Computed values

With PBEsol, we obtain for monoclinic Zr4RhPdP2 (Pm) a mean bond length between the Rh site and its 9 nearest neighbours of 2.708 Å.